First-principles data

AuAg5Ge2 (space group Amm2, no. 38)
functional: GGA-PBEsol
formation energy: 0.0 eV per atom

Ni3CuAl3 (space group R3m), (11-20) surface, 5.3 Å film
functional: PBEsol+DMFT
calculated band gap: 0.0 eV

BiAg4Sr2Sb3 (space group P-4m2, no. 115), Pb_Sb (4-fold site), 1 in 12
functional: GGA-PBEsol
density of states within about 0.4 eV of the Fermi level: 0.252 states/eV per atom

Ca6Sn2O (space group Fm-3m), neutral O vacancy, 36-atom cell, from the pure elements
functional: r2SCAN meta-GGA
formation energy: 7.0 eV

InLaO (space group P4/nmm, no. 129), In_La (q = 0), 24-atom cell
functional: GGA-PBEsol
density of states within about 0.4 eV of the Fermi level: 0.392 states/eV per atom

Mg6Ba2Ge3 (space group P31m, no. 157), Ga_Ge, 1 in 9
functional: HSE06 hybrid DFT
substitution energy: 0.6 eV

Al5GaAs2Sb4 (space group P3m1, no. 156), V_As (q = 0) (site 2 of 2), 48-atom cell, from the pure elements
functional: GGA-PBEsol
formation energy: 3.6 eV

YMoN3 (space group Ama2)
functional: GGA-PBEsol
transverse speed of sound in a polycrystal: 3.440 km/s
elastic Debye temperature: 470.8 K